Computed values

We ran MEAM (force field) on MnFe₃Ni₁₂ (P4/mmm) and found that its lowest zone-center optical phonon frequency (negative if imaginary) is 79.92 cm-1.

When TaReGe (P-62m) is calculated with PET-OMat-S (machine-learned potential), the lowest zone-center optical phonon frequency (negative if imaginary) is 47.55 cm-1.

When VNi2Ga (P4/mmm) is calculated with GGA-PBEsol, the lowest zone-center optical phonon frequency (negative if imaginary) is 153.1 cm-1.

When HfPdPtAl (F-43m) is calculated with MACE-MPA-0 (machine-learned potential), the lowest zone-center optical phonon frequency (negative if imaginary) is 66.18 cm-1.

When C₁₃H₁₂N₂O₂ (P-1) (at 1 gigapascals) is calculated with r2SCAN+D3(BJ), the lowest zone-center optical phonon frequency (negative if imaginary) is 54.72 cm-1.

When SrCuAs (I4₁md) is calculated with GGA-PBEsol, the lowest zone-center optical phonon frequency (negative if imaginary) is 91.30 cm-1.

When β-Li3PO4 (Pmn21) (-1% uniaxial strain along [100]) is calculated with GGA-PBEsol, the lowest zone-center optical phonon frequency (negative if imaginary) is 154.5 cm-1, the mean high-frequency relative permittivity is 2.576 and the long-wavelength refractive index n∞ averaged over polarisation directions is 1.605. When unstrained Li3PO4 (lithiophosphate, Pmn21) is measured, the refractive index is 1.557 (at 589 nm, middle principal value).

We ran r²SCAN on VNi₂Al (P4/mmm) (+2% (001) biaxial strain) and found that its lowest zone-center optical phonon frequency (negative if imaginary) is 170.5 cm-1.

We ran PET-OMAD-S (machine-learned potential) on Ga₂B₂N₃P (R3m) and found that its lowest zone-center optical phonon frequency (negative if imaginary) is 98.36 cm-1.

When PbSi₈C (R3m) is calculated with GFN1-xTB (tight binding), the lowest zone-center optical phonon frequency (negative if imaginary) is -46.28 cm-1.

When RhPt₅Ag₄ (P4/mmm) is calculated with MACE-MPA-0 (machine-learned potential), the lowest zone-center optical phonon frequency (negative if imaginary) is 27.92 cm-1.

We ran r²SCAN on Fe9Al2Zn (P-3m1) and found that its lowest zone-center optical phonon frequency (negative if imaginary) is 123.8 cm-1.